THF⁺/CoCl2⁻ ion-pair formation from gas-phase CoCl2(thf) by electron impact, e⁻ + CoCl2(thf) → CoCl2⁻ + THF⁺ + e⁻, thf: tetrahydrofuran by ωB97M-V//ωB97X-D3(BJ) (remark: not checked against measurements) → E_th (thermochemical, 0 K) 7.70 eV
the gas-phase dissociative electron attachment e⁻ + LaCl3(PMe3) → LaCl2(PMe3) + Cl⁻ by B2GP-PLYP-D3(BJ)//ωB97X-D3(BJ) (remark: not checked against measurements) → E_th (thermochemical, 0 K) 2.17 eV
the gas-phase ion-pair formation e⁻ + HfF4(CO) → HfF3(CO)⁺ + F⁻ + e⁻ by CCSD(T)//ωB97X-D3(BJ) (remark: not checked against measurements) → E_th (thermochemical, 0 K) 10.48 eV
gas-phase dissociative ionization e⁻ + InCl3(OMe2) → InCl3 + Me2O⁺ + 2 e⁻ by CCSD(T)//ωB97X-D3(BJ) (remark: not checked against measurements) → E_th (thermochemical, 0 K) 11.01 eV
the gas-phase ion-pair formation e⁻ + SnCl4(PH3) → SnCl4⁻ + PH3⁺ + e⁻ by CCSD(T)//ωB97X-D3(BJ) (remark: not checked against measurements) → E_th (thermochemical, 0 K) 7.51 eV
the gas-phase dissociative electron attachment e⁻ + GaH2(hmds) → GaH(hmds)⁻ + H, hmds: bis(trimethylsilyl)amido by r2SCAN-D4//ωB97X-D3(BJ) (remark: not checked against measurements) → E_th (thermochemical, 0 K) 1.67 eV
gas-phase ion-pair formation e⁻ + SiH(NMe2)3 → SiH(NMe2)2⁻ + NMe2⁺ (rearranged) + e⁻ by PBE0-D3(BJ)//ωB97X-D3(BJ) (remark: not checked against measurements) → E_th (thermochemical, 0 K) 8.87 eV
gas-phase dissociative electron attachment e⁻ + Zn(Me-amd) → Zn + Me-amd⁻, Me-amd: N,N'-dimethylacetamidinato by CCSD(T)//ωB97X-D3(BJ) (remark: not checked against measurements) → E_th (thermochemical, 0 K) -0.35 eV
WCl4(py)⁺/Cl⁻ ion pair formed from gas-phase WCl5(py) by electron impact, e⁻ + WCl5(py) → WCl4(py)⁺ + Cl⁻ + e⁻, py: pyridine by B2GP-PLYP-D3(BJ)//ωB97X-D3(BJ) (remark: not checked against measurements) → E_th (thermochemical, 0 K) 6.52 eV
gas-phase ion-pair formation e⁻ + CrCp(CO)2(NO) → Cr(CO)2(NO)⁺ + Cp⁻ + e⁻ by r2SCAN-D4//ωB97X-D3(BJ) (remark: not checked against measurements; the double hybrid and the other functionals disagree; a ground state's spin is unsure) → E_th (thermochemical, 0 K) 10.61 eV
gas-phase dissociative ionization e⁻ + ScCp2H → ScCp2 + H⁺ + 2 e⁻ by ωB97M-V//ωB97X-D3(BJ) (remark: not checked against measurements) → E_th (thermochemical, 0 K) 16.31 eV
gas-phase dissociative ionization e⁻ + Ni(OH)(dmamp) → Ni(OH) + dmamp⁺ (rearranged) + 2 e⁻, dmamp: 1-dimethylamino-2-methyl-2-propoxo by PBE0-D3(BJ)//ωB97X-D3(BJ) (remark: not checked against measurements) → E_th (thermochemical, 0 K) 9.17 eV
gas-phase dissociative ionization e⁻ + HfEt(NMe2)2 → HfEt(NMe2) + NMe2⁺ (rearranged) + 2 e⁻ by r2SCAN-D4//ωB97X-D3(BJ) (remark: not checked against measurements; the spin-orbit correction may lower a closed shell slightly too much) → E_th (thermochemical, 0 K) 9.91 eV
gas-phase dissociative electron attachment e⁻ + Te(OH)(OtBu) → Te(OH) + OtBu⁻ by r2SCAN-D4//ωB97X-D3(BJ) (remark: not checked against measurements) → E_th (thermochemical, 0 K) 0.60 eV
gas-phase dissociative electron attachment e⁻ + PMe2(NEtMe) → PMe2⁻ + NEtMe by ωB97M-V//ωB97X-D3(BJ) (remark: not checked against measurements) → E_th (thermochemical, 0 K) 2.36 eV
gas-phase dissociative ionization e⁻ + W(O)Et4 → WEt4⁺ (rearranged) + O + 2 e⁻ by r2SCAN-D4//ωB97X-D3(BJ) (remark: not checked against measurements) → E_th (thermochemical, 0 K) 12.60 eV
gas-phase EI fragmentation pathway SnF4(C2H4) + e⁻ → [SnF4]⁺ + C2H4 + 2e⁻ by CCSD(T)//ωB97X-D3(BJ) (remark: not checked against measurements) → E_th (thermochemical, 0 K) 14.66 eV
the gas-phase dissociative ionization e⁻ + Ti(NHtBu)(OMe)3 → Ti(OMe)3 + NHtBu⁺ (rearranged) + 2 e⁻ by ωB97M-V//ωB97X-D3(BJ) (remark: not checked against measurements) → E_th (thermochemical, 0 K) 8.06 eV
gas-phase dissociative ionization e⁻ + Mg(NH2)(NHtBu) → Mg(NHtBu)⁺ (rearranged) + NH2 + 2 e⁻ by r2SCAN-D4//ωB97X-D3(BJ) (remark: not checked against measurements) → E_th (thermochemical, 0 K) 10.01 eV
gas-phase dissociative ionization e⁻ + Ti(SiH3)(NMe2)3 → Ti(NMe2)3 + SiH3⁺ + 2 e⁻ by r2SCAN-D4//ωB97X-D3(BJ) (remark: not checked against measurements) → E_th (thermochemical, 0 K) 10.80 eV
gas-phase dissociative electron attachment e⁻ + SiMe3(OiPr) → SiMe2(OiPr)⁻ + CH3 by CCSD(T)//ωB97X-D3(BJ) (remark: not checked against measurements) → E_th (thermochemical, 0 K) 2.94 eV
gas-phase dissociative ionization e⁻ + SiEt3Cl → SiEt3 + Cl⁺ + 2 e⁻ by CCSD(T)//ωB97X-D3(BJ) (remark: not checked against measurements) → E_th (thermochemical, 0 K) 17.96 eV
the gas-phase ion-pair formation e⁻ + Mo(CO)4(py) → Mo(CO)3(py)⁻ + CO⁺ + e⁻, py: pyridine by B2GP-PLYP-D3(BJ)//ωB97X-D3(BJ) (remark: not checked against measurements) → E_th (thermochemical, 0 K) 14.30 eV
gas-phase ion-pair formation e⁻ + GeCl2(NEtMe) → GeCl2⁻ + NEtMe⁺ (rearranged) + e⁻ by CCSD(T)//ωB97X-D3(BJ) (remark: not checked against measurements) → E_th (thermochemical, 0 K) 5.07 eV